Within DFT-HSE06, a Sn-on-S antisite in BaSnS3 (No. 62) (site 4c at 0.47 0.25 0.1) (remark: further charges may be stable) is found to have an ε(4+/2+) − Ev of 0.65 eV, an Ec − ε(4+/2+) of 1.04 eV, an ε(2+/0) − Ev of 1.11 eV, an Ec − ε(2+/0) of 0.58 eV, an ε(0/2-) − Ev of 1.62 eV and an Ec − ε(0/2-) of 0.07 eV. B on C's site in 4H-SiC (P63mc) (site 2a at 0 0 0.19) was studied in r2SCAN with HSE06 band edges, where its zero-phonon line for electron capture in charge state 0 equals 2.28 eV, its relaxation energy for electron capture in charge state 0 equals 0.22 eV, its avg. phonon energy (e⁻ capture at q = 0) equals 89 meV, its S (Huang–Rhys, lower bound) for e⁻ capture at q = 0 equals 2.5, its classical electron capture barrier for charge state 0 equals 4.83 eV and its vertical emission energy for radiative electron capture by the 0 state equals 2.06 eV.